crystal; system; functional; remark; result
thermal ALD of CoSi2 on Si-terminated CoSi2(111) from Co(iPr-amd)2, then SiH2Cl2; doses: 10 Pa for 2 s then 100 Pa for 10 s, with 5 s purges, iPr-amd: N,N'-diisopropylacetamidinate; a mean-field microkinetic model on optB88-vdW//rev-vdW-DF2 (worse than guessing on published processes); "this model missed its lab check; growth from the precursor alone may be false; the precursor already loosens a ligand as it lands; the model has no sink for the precursor's carbon, so any that stays limits growth; some by-products' volatility is assumed; saturation is unsure, as dense layers rebuild the surface; unlimited, CVD-like growth from an endless supply of gas, with solid Si3N4 favoured; not yet steady"; "net Co deposition per ALD cycle at 300 °C 0.91 atoms/nm²; net Si deposition per ALD cycle at 300 °C 1.8 atoms/nm²"
thermal ALD of Co on Co(0001) from CoH(PF3)4, then CH3CH2OH; doses: 10 Pa for 2 s then 100 Pa for 10 s, with 5 s purges; a mean-field microkinetic model on RPBE//rev-vdW-DF2 (worse than guessing on published processes); "this model missed its lab check; saturation is unsure, as dense layers rebuild the surface; no growth of Co; that may be false, as this functional puts deposition too far uphill"; "net Co deposition per ALD cycle at 100 °C 0.00 atoms/nm²; net Co deposition per ALD cycle at 200 °C 0.00 atoms/nm²; net Co deposition per ALD cycle at 300 °C 0.00 atoms/nm²; net Co deposition per ALD cycle at 400 °C 0.00 atoms/nm²"